Calculated properties

Eu<sub>4</sub>GeSTe<sub>4</sub> in I4mm; r²SCAN; formation energy from the elements -1.6 eV/atom
S<sub>2</sub>Sb<sub>4</sub>Se in R-3m; LDA (remark: doubtful: it includes the strain energy of another functional's geometry); formation energy from the elements -0.2 eV/atom
Ir<sub>2</sub>PbS<sub>6</sub> in P-31m; SevenNet-l3i5 (machine-learned potential); formation energy from the elements -0.2 eV/atom
Hf2V2C3 in C2/m; AM05 (remark: doubtful: it includes the strain energy of another functional's geometry); formation energy from the elements -0.8 eV/atom